Calculated properties

According to DFT-PBEsol, a Mn atom occupying a Ti lattice site (site 1 of 3) in Ti5Co3 in P4/mmm, #123 (1/20 substitution) has an a of 2.946 Å, a lattice constant c of 12.36 Å, an average distance from the dopant site to its 8 nearest neighbors of 2.531 Å and a ΔV_atom/V_atom of -0.567 %.
According to r²SCAN+D3(BJ), an O atom occupying a F lattice site (1-fold site) in cesium tetrafluoroantimonate(III) in C2, #5 (1/16 substitution) has a ΔE_sub of 2.49 eV.
At the hybrid DFT (HSE06) level, the (11-20) facet of MgHf4InN2 in P-6m2, #187 (8.0 Å thick film) shows a density of states within about 0.2 eV of the Fermi energy of 0.430 states/eV per atom.
According to HISS, Pb substituting for Sn (next to 4 S and 2 Se) in a sheet of HfSn2S3Se3 (25% Pb) has an ionisation energy of 6.99 eV.
At the DFT (r2SCAN) level, a neutral vacancy on the Hf sublattice in Hf2Cr3Ir in P63/mmc, #194 (36-atom supercell) shows an average nearest-neighbor outward relaxation at the defect site of -0.018 Å and a largest atomic shift in the host crystal of 0.196 Å.
At the MGGAC level, the (100) surface of YZrAs in I4/mmm (8.1 Å film) shows a vacuum work function of 3.60 eV.
At the HISS level, a Gd atom occupying an Y lattice site in Sr3YRhO6 in R-3c, #167 (1/4 substitution) shows a calculated widest DOS gap near the Fermi level E_F of 5.057 eV, a calculated ε(lowest unoccupied) − ε(highest occupied) of 5.057 eV, a total spin moment m_s of the cell of 7 μB and a highest spin moment of any atom of 6.924 μB.
According to DFT (r2SCAN), a neutral vacancy on the Pt sublattice in Cs2PtSSe in Imm2, #44 (35-atom supercell, elemental reference states) has a formation energy of 2.63 eV.
According to EAM (force field), the (001) facet of Ag2Al in C2/c, #15 (9.2 Å thick film) has a surface formation energy of 0.96 J/m².
According to SOGGA, the (010) facet of Zr3B4 in Immm, #71 (8.8 Å thick film) (remark: doubtful: it includes the strain energy of another functional's geometry) has a surface formation energy of 3.39 J/m².
According to DFT (r2SCAN), the (10-10) facet of Zr3Au3Cu2 in P-62m, #189 (5.9 Å thick film) has a density of states within about 0.2 eV of the Fermi energy of 1.271 states/eV per atom.
According to optB88-vdW, a neutral vacancy on the Ru sublattice in RuFeIr4 in Pmmm, #47 (36-atom supercell, elemental reference states) (remark: doubtful: it includes the strain energy of another functional's geometry) has a formation energy of 2.28 eV.
According to r²SCAN+SOC, an Au atom occupying a Li lattice site in LiIrSn4 in Fmmm, #69 (1/4 substitution) has a density of states within about 0.4 eV of the Fermi energy of 0.232 states/eV per atom.
According to BEEF-vdW, Ta2Zn3Al3 in Pmmm, #47 has a density of states within about 0.4 eV of the Fermi energy of 0.331 states/eV per atom.
At the MACE-MPA-0+D3(BJ) (machine-learned potential) level, the (100) facet of Sr2CuGaO3S in P4/nmm, #129 (7.7 Å thick film) shows a surface formation energy of 1.09 J/m².
According to optPBE-vdW, the (110) facet of Y2AgSe in Cmcm, #63 (11.7 Å thick film) (remark: doubtful: it includes the strain energy of another functional's geometry) has a surface formation energy of 1.18 J/m².